With DFT-PBEsol, we obtain for CoGe2Pd3Si2 (Pm, no. 6) a crystal density of 8.361 g/cm3, a mean nearest-neighbour (NN) spacing of 2.394 Å, a unit-cell parameter a of 5.612 Å, a b lattice parameter of 3.371 Å, a length of lattice vector c of 6.086 Å and a lattice angle β of the conventional cell of 90.50 °.
With DFT-PBEsol, we obtain for CrGe3Sm (P63/mmc, no. 194) a crystal density of 7.855 g/cm3, a mean nearest-neighbour (NN) spacing of 2.567 Å, a unit-cell parameter a of 6.056 Å, a length of lattice vector c of 5.595 Å and an average Sm-site bond length (12 nearest neighbors) of 3.103 Å.
Calculations on HgNPSn (P-6m2, no. 187) with rev-vdW-DF2 yield a crystal density of 7.141 g/cm3, a mean nearest-neighbour (NN) spacing of 2.504 Å, a unit-cell parameter a of 4.337 Å, a length of lattice vector c of 5.200 Å and an average Sn-site bond length (3 nearest neighbors) of 2.504 Å.
With DFT (LDA), we obtain for SeTe2Zn3 (P3m1, no. 156) a crystal density of 5.885 g/cm3, a mean nearest-neighbour (NN) spacing of 2.496 Å, a unit-cell parameter a of 4.136 Å, a length of lattice vector c of 10.10 Å and an average Zn-site bond length (4 nearest neighbors) of 2.532 Å.